Computed values

We ran r2SCAN+rVV10 on a freestanding (001)-oriented monoclinic Hf₀.₅Zr₀.₅O₂ (P21/c) thin film with a thickness of 6 cation layers (alternating planes of hafnium and zirconium, uptake of 2 NH₃ per 27 Å² cell on each face) (remark: not checked against measurements; sensitive to the arrangement of H) and found that its average nearest-neighbour bond length in cation plane 1 starting from the higher-vacuum-level face is 2.146 Å, its average nearest-neighbour bond length in cation plane 2 starting from the higher-vacuum-level face is 2.133 Å, its average nearest-neighbour bond length in cation plane 3 starting from the higher-vacuum-level face is 2.134 Å, its average nearest-neighbour bond length in cation plane 4 starting from the higher-vacuum-level face is 2.134 Å, its average nearest-neighbour bond length in cation plane 5 starting from the higher-vacuum-level face is 2.133 Å and its average nearest-neighbour bond length in cation plane 6 starting from the higher-vacuum-level face is 2.145 Å.